First-principles data

## dissociation of adsorbed N(CH3)2 into adsorbed CH3NCH2 and an adsorbed H atom on Ni-terminated δ-Ni2Si(100) (axes b < a < c)
harmonic transition-state theory on optB88-vdW//rev-vdW-DF2 results
remark: the same calculation in rev-vdW-DF2 missed its lab check on barriers
log10 of the forward rate constant in s⁻¹ at 200 °C: 6.1
log10 of the forward rate constant in s⁻¹ at 300 °C: 7.5
log10 of the forward rate constant in s⁻¹ at 400 °C: 8.4
common logarithm of the rate constant of the back reaction in s⁻¹ per site, at 300 °C and unit coverages: 8.6

## dissociation of adsorbed CH3CH into adsorbed CH3C and H on Mo(110)
harmonic transition-state theory on rev-vdW-DF2 results
remark: this method missed its lab check on barriers
log10 of the forward rate constant in s⁻¹ at 200 °C: 12.7
log10 of the forward rate constant in s⁻¹ at 300 °C: 13.0
log10 of the forward rate constant in s⁻¹ at 400 °C: 13.1
common logarithm of the rate constant of the back reaction in s⁻¹ per site, at 300 °C and unit coverages: 5.0

## dissociation of adsorbed CH2CC into adsorbed CHCC and H on Ru(10-15)
harmonic transition-state theory on optB88-vdW//rev-vdW-DF2 results
remark: the same calculation in rev-vdW-DF2 missed its lab check on barriers
log10 of the forward rate constant in s⁻¹ at 200 °C: 4.7
log10 of the forward rate constant in s⁻¹ at 300 °C: 6.3
log10 of the forward rate constant in s⁻¹ at 400 °C: 7.4
common logarithm of the rate constant of the back reaction in s⁻¹ per site, at 300 °C and unit coverages: 6.4

## the reaction MoOBr3* → MoBr3* + O* on Mo/Si-terminated tetragonal MoSi2(110)
harmonic transition-state theory on RPBE//rev-vdW-DF2 results
remark: no saddle, as the path falls straight to the products
log10 of the forward rate constant in s⁻¹ at 200 °C: 4.7
log10 of the forward rate constant in s⁻¹ at 300 °C: 6.0
log10 of the forward rate constant in s⁻¹ at 400 °C: 7.0
common logarithm of the rate constant of the back reaction in s⁻¹ per site, at 300 °C and unit coverages: 8.1

## *W(CO)2 → *W(CO) + *CO on the Si-terminated (112) facet of tetragonal-phase WSi2
harmonic transition-state theory on rev-vdW-DF2 results
remark: this method missed its lab check on barriers
log10 of the forward rate constant in s⁻¹ at 200 °C: -2.3
log10 of the forward rate constant in s⁻¹ at 300 °C: 0.2
log10 of the forward rate constant in s⁻¹ at 400 °C: 2.0
common logarithm of the rate constant of the back reaction in s⁻¹ per site, at 300 °C and unit coverages: 12.1

## dissociation of adsorbed IrH(PF3) into adsorbed Ir(PF3) and H on Ir(111)
harmonic transition-state theory on RPBE//rev-vdW-DF2 results
log10 of the forward rate constant in s⁻¹ at 200 °C: 9.4
log10 of the forward rate constant in s⁻¹ at 300 °C: 10.1
log10 of the forward rate constant in s⁻¹ at 400 °C: 10.5
common logarithm of the rate constant of the back reaction in s⁻¹ per site, at 300 °C and unit coverages: 11.5

## elementary step CHCHC* → CCHC* + H* on N-covered Rh(111) with 4.0 preadsorbed N atoms per nm², 1.01 nm² cell
harmonic transition-state theory on r2SCAN+rVV10//rev-vdW-DF2 results
remark: the same calculation in rev-vdW-DF2 missed its lab check on clean surfaces' barriers; the layer rearranges into a higher form than its reference, and a lower one may exist; the slab's lower magnetic state isn't used
log10 of the forward rate constant in s⁻¹ at 200 °C: 4.6
log10 of the forward rate constant in s⁻¹ at 300 °C: 6.1
log10 of the forward rate constant in s⁻¹ at 400 °C: 7.2
common logarithm of the rate constant of the back reaction in s⁻¹ per site, at 300 °C and unit coverages: 9.8

## the reaction CH3O* → HCHO* + H* on Al/Ni-terminated NiAl(110)
harmonic transition-state theory on rev-vdW-DF2 results
remark: this method missed its lab check on barriers
log10 of the forward rate constant in s⁻¹ at 200 °C: 0.5
log10 of the forward rate constant in s⁻¹ at 300 °C: 2.5
log10 of the forward rate constant in s⁻¹ at 400 °C: 4.0
common logarithm of the rate constant of the back reaction in s⁻¹ per site, at 300 °C and unit coverages: 7.5

## reaction HCl* → Cl* + H* on Si-terminated C54-TiSi2(111) precovered with 10.3 Cl per nm², 1.36 nm² cell
harmonic transition-state theory on r2SCAN+rVV10//rev-vdW-DF2 results
remark: the same calculation in rev-vdW-DF2 missed its lab check on clean surfaces' barriers; the surface itself rearranges; the layer rearranges into a lower form than its reference; an adsorbed state may be short-lived; the layer has a lower arrangement that the search missed; counts from the reactant's rearranged layer; may include a further rebuilding of the surface; the saddle is mainly another motion than the bond's breaking
log10 of the forward rate constant in s⁻¹ at 200 °C: 4.7
log10 of the forward rate constant in s⁻¹ at 300 °C: 5.9
log10 of the forward rate constant in s⁻¹ at 400 °C: 6.7
common logarithm of the rate constant of the back reaction in s⁻¹ per site, at 300 °C and unit coverages: 0.1

## surface reaction SiH4(ads) + F(ads) → SiH3(ads) + HF(ads) on W(110)
harmonic transition-state theory on optB88-vdW//rev-vdW-DF2 results
remark: the same calculation in rev-vdW-DF2 missed its lab check on barriers; probably too high; only an estimate, as no saddle converged
log10 of the forward rate constant in s⁻¹ at 200 °C, per site at unit coverages: 0.0
log10 of the forward rate constant in s⁻¹ at 300 °C, per site at unit coverages: 2.6
log10 of the forward rate constant in s⁻¹ at 400 °C, per site at unit coverages: 4.4

## the reaction NO* → N* + O* on Sc/Si-terminated ScSi(010) (axes c < a < b)
harmonic transition-state theory on RPBE//rev-vdW-DF2 results
log10 of the forward rate constant in s⁻¹ at 200 °C: 12.9
log10 of the forward rate constant in s⁻¹ at 300 °C: 12.9
log10 of the forward rate constant in s⁻¹ at 400 °C: 12.9

## H loss from adsorbed Mo(NH2)Br to give Mo(NH)Br* and H* on β-Mo2N(001) with Mo/N termination
harmonic transition-state theory on optB88-vdW//rev-vdW-DF2 results
remark: the same calculation in rev-vdW-DF2 missed its lab check on barriers; the program warned about an electronic state
log10 of the forward rate constant in s⁻¹ at 200 °C: 1.8
log10 of the forward rate constant in s⁻¹ at 300 °C: 3.8
log10 of the forward rate constant in s⁻¹ at 400 °C: 5.2

## the reaction Me-amd* → CH3NC(CH3)NCH2* + H* on Al/Rh-terminated RhAl(110), Me-amd: N,N'-dimethylacetamidinate
harmonic transition-state theory on optB88-vdW//rev-vdW-DF2 results
remark: the same calculation in rev-vdW-DF2 missed its lab check on barriers
log10 of the forward rate constant in s⁻¹ at 200 °C: 5.4
log10 of the forward rate constant in s⁻¹ at 300 °C: 6.6
log10 of the forward rate constant in s⁻¹ at 400 °C: 7.5
common logarithm of the rate constant of the back reaction in s⁻¹ per site, at 300 °C and unit coverages: 5.6

## splitting of SiH3OC(CH3)(CHC(CH3)(O))* on Cu(111) into co-product adsorbates acetylacetonate (acac*) and SiH3*, acac: acetylacetonate
harmonic transition-state theory on optB88-vdW//rev-vdW-DF2 results
remark: the same calculation in rev-vdW-DF2 missed its lab check on barriers; a lower, chelated state may have been missed; it probably has a faster way to split
log10 of the forward rate constant in s⁻¹ at 200 °C: 6.9
log10 of the forward rate constant in s⁻¹ at 300 °C: 7.9
log10 of the forward rate constant in s⁻¹ at 400 °C: 8.6

## dissociation of adsorbed SiH2N(CH3)2 into adsorbed SiHN(CH3)2 and H on Ni/Si-terminated NiSi(010) (b < a < c setting)
harmonic transition-state theory on rev-vdW-DF2 results
remark: this method missed its lab check on barriers
log10 of the forward rate constant in s⁻¹ at 200 °C: 11.9
log10 of the forward rate constant in s⁻¹ at 300 °C: 12.2
log10 of the forward rate constant in s⁻¹ at 400 °C: 12.4
common logarithm of the rate constant of the back reaction in s⁻¹ per site, at 300 °C and unit coverages: 8.3

## dissociation of adsorbed CH3NH2 into adsorbed CH3NH and H on the Al/Sc-terminated Al3Sc(111) surface
harmonic transition-state theory on r2SCAN+rVV10//rev-vdW-DF2 results
remark: the same calculation in rev-vdW-DF2 missed its lab check on barriers
log10 of the forward rate constant in s⁻¹ at 200 °C: 1.9
log10 of the forward rate constant in s⁻¹ at 300 °C: 3.9
log10 of the forward rate constant in s⁻¹ at 400 °C: 5.3
common logarithm of the rate constant of the back reaction in s⁻¹ per site, at 300 °C and unit coverages: 0.1
log10 of the reactive sticking probability at 300 °C: -2.1